Computed values

| compound | symmetry | system | observed | functional | remark | calculated band gap [eV] |
|---|---|---|---|---|---|---|
| As2In5Sb3 | Imm2 | - | InAs0.4Sb0.6 (alloy, F-43m): optical gap 0.1 eV (298 K, approximate composition of gap minimum; may be raised by Moss-Burstein shift, optical absorption) | PBEsol+D3 | - | 0.00 |
| double perovskite MnNiO6Sc2(010) slab | - | 8.0 Å thick film | - | GGA-PBEsol | not the ground state; doubtful: the gap is so narrow that the bands may be crossed or inverted | 0.14 |
| BrH3S | R3m | - | - | PBEsol+D3 | doubtful: it relaxed to a cell whose proportions differ from the given one's by over 8% | 4.39 |
| AlNOZn | Pca21 | - | - | HSEsol | - | 3.56 |